First-principles data

With GGA-PBEsol, we obtain for CdZnS$_2$ (P3m1) an average volume per atom of 22 Å³/atom.
Calculations on WCu$_2$Pt (P4/mmm) (on the lattice of WMo2Pt) with GGA-PBE yield a density of states within about 0.2 eV of the Fermi energy of 1.450 states/eV per atom and a Fermi velocity averaged over the Fermi surface of 2.389 10⁵ m/s.